According to r²SCAN+rVV10, K3AuTe2 (R-3c) has a theoretical bandgap of 2.48 eV.